gaseous SiS2, name: silicon disulfide
functional: binary-encounter-Bethe (BEB) theory on Hartree-Fock orbitals with an ωB97M-V threshold
remark: not checked against measurements
total electron impact ionisation cross-section at 100 eV: 9.27 Å²
total electron impact ionisation cross-section at 200 eV: 6.83 Å²
total electron impact ionisation cross-section at 500 eV: 3.77 Å²
total electron impact ionisation cross-section at 1000 eV: 2.23 Å²

CCN adsorbed on the Al-terminated Al3Ta(110) surface
functional: optB88-vdW//rev-vdW-DF2
remark: the same calculation in rev-vdW-DF2 missed its lab check
E_form (ref. CH4(g), NH3(g), H2(g)): 3.43 eV

beta-Si3N4 in P63/m, Ti on Si's site, net spin 1 μB at charge -1 and 2 μB at charge -2
functional: DD-r2SCAN
double acceptor level (2-/-) above Ev: 5.90 eV
double acceptor level (2-/-) below Ec: 1.05 eV

zinc-blende boron nitride, C_i, in the lowest-energy configuration along its migration path
functional: HSE06 hybrid DFT
remark: not checked against measurements
algebraically smallest eigenvalue of Pij, the elastic dipole tensor, in the +2 charge state with EF at the valence-band edge (positive if the crystal expands): 13.9 eV
intermediate principal value of the force dipole tensor (elastic dipole, positive for dilation of the crystal) in the +2 charge state, EF at the valence band top: 22.7 eV
maximum eigenvalue of the elastic dipole tensor Pij for q = +2 and EF = E_VBM (positive = expansive): 45.3 eV

Sc_Al–Sc_Al complex at the 180° (21-30) DW in wurtzite-phase AlN, an IDB* broken by a kink at every 2.5 cells, which steps forward by shifting these kinks along, carrying one defect of charge 0 on every 82 Å² of wall, placed at (0.333, 0.667, 0) and (-0.333, 0.333, -0.5) in the cell of the non-polar parent
functional: PBEsol on r2SCAN+rVV10 geometries
remark: not checked against measurements
defect-to-DW binding energy (positive means attraction): 0.136 eV
abs(ΔE) between the two domains: 0.000 eV

clean (110) facet of Mo, reaction [C6H5N]H* + MoCl5 → [C6H5N]MoCl4* + HCl at a full inhibitor layer of aniline (bound by aniline → C6H6N* + ½ H2; 2.6 per nm²), A = 1.54 nm², P = 10 Pa
functional: transition-state theory on optB88-vdW//r2SCAN+rVV10
remark: not checked against measurements; each molecule is taken to wait as the bound ion; the adsorbed precursor is ionized, so this holds only at about one per cell; with estimated vibrations
activation energy of the reaction from the adsorbed state, from the local Arrhenius slope at 400 °C: 1.49 eV
log10(k/s⁻¹) from the adsorbed state at 400 °C: 0.9

the reaction Ni(cyclo[CCHCHCHCH])(CH2CHCH2)* → Ni(CH2CHCH2)* + cyclo[CCHCHCHCH]* on Al/Ni-terminated NiAl(110)
functional: harmonic transition-state theory on rev-vdW-DF2
remark: this method missed its lab check on barriers
log10 kf(200 °C) in s⁻¹: 6.2
log10 kf(300 °C) in s⁻¹: 7.5
log10 kf(400 °C) in s⁻¹: 8.4
log10 of the reverse rate constant in s⁻¹ at 300 °C, per site at unit coverages: 9.4

ring species CH2CH2CH2CHCH adsorbed on TiSi(210) with Si as the outermost layer (b axis shortest, a axis longest)
functional: rev-vdW-DF2
remark: this method missed its lab check
binding energy to the surface (negative if bound): -0.85 eV
ΔE_form (ref. CH4(g) and H2(g)): 3.96 eV